DFT results

crystal	space group	system	method	remark	result
marcasite-type RuSb2	-	neutral ruthenium-site vacancy (VRu), in the ruthenium-rich limit	DFT (r2SCAN)	-	formation energy without structural relaxation 2.44 eV; change in net magnetic moment 0.0 μ_B
Zn2SeS	P3m1	neutral S vacancy, S-rich	DFT (r2SCAN)	-	formation energy without structural relaxation 4.61 eV; change in net magnetic moment 0.0 μ_B
SrSeO4	P21/c, no. 14	neutral oxygen-site vacancy (VO), in the oxygen-rich limit, 4e position at fractional coordinates 0.41, 0.22, 0.12	DFT (r2SCAN)	-	formation energy without structural relaxation 1.79 eV; change in net magnetic moment 0.0 μ_B
AlGaZnO4	Imma, no. 74	neutral oxygen-site vacancy (VO), Wyckoff position 8i (0.23, 0.25, 0.02), O-rich limit	DFT (r2SCAN)	-	formation energy without structural relaxation 5.94 eV; change in net magnetic moment 0.0 μ_B
ordered In0.75Ga0.25P	P-43m, no. 215	neutral indium-site vacancy (VIn), in the indium-rich limit	DFT (r2SCAN)	ends as P on In's site beside a vacancy of P	formation energy without structural relaxation 4.75 eV; change in net magnetic moment 1 μ_B
RuSc3C4	Immm, no. 71	neutral ruthenium-site vacancy (VRu), in the ruthenium-rich limit	DFT (r2SCAN)	-	formation energy without structural relaxation 2.69 eV; change in net magnetic moment 0.0 μ_B
Ti7SiN8	Fm-3m, no. 225	neutral silicon-site vacancy (VSi), in the silicon-rich limit	DFT (r2SCAN)	-	formation energy without structural relaxation 1.49 eV; change in net magnetic moment 0.0 μ_B
CaFe2O4-type La2BaO4	-	neutral oxygen-site vacancy (VO), Wyckoff 4c, x = 0.37, y = 0.25, z = 0.52, oxygen-rich	DFT (r2SCAN)	-	formation energy without structural relaxation 6.89 eV; change in net magnetic moment 0.0 μ_B
Ag3AsO4	P-43n, no. 218	neutral oxygen-site vacancy (VO), in the oxygen-rich limit	DFT (r2SCAN)	-	formation energy without structural relaxation 2.46 eV; change in net magnetic moment 0.0 μ_B
ordered InSb0.5As0.5	P-4m2, no. 115	neutral indium-site vacancy (VIn), in the indium-rich limit	r2SCAN+rVV10	-	formation energy without structural relaxation 3.62 eV
Ba3Si6O9N4	P3, no. 143	neutral oxygen-site vacancy (VO), Wyckoff position 3d at (0.39, 0.02, 0.92), in the O-rich limit	DFT (r2SCAN)	-	formation energy without structural relaxation 6.15 eV; change in net magnetic moment 0.0 μ_B
Ni3Sb	Pmmn, no. 59	neutral antimony-site vacancy (VSb), in the antimony-rich limit	DFT (r2SCAN)	ends as Ni on Sb's site beside a vacancy of Ni	formation energy without structural relaxation 2.99 eV
BaIrIn4	Pmma	neutral Ba vacancy, Ba-rich	DFT (r2SCAN)	-	formation energy without structural relaxation 3.22 eV; change in net magnetic moment 0.0 μ_B
Hf2Si	I4/mcm, no. 140	neutral silicon-site vacancy (VSi), in the silicon-rich limit	DFT (r2SCAN)	-	formation energy without structural relaxation 3.81 eV
tetragonal YC2	-	neutral carbon-site vacancy (VC), in the carbon-rich limit	DFT (r2SCAN)	-	formation energy without structural relaxation 1.59 eV
AgGaO2	Pna21	neutral O vacancy, site 4a at 0.12 0.17 0.43, O-rich	DFT (r2SCAN)	-	formation energy without structural relaxation 3.96 eV; change in net magnetic moment 0.0 μ_B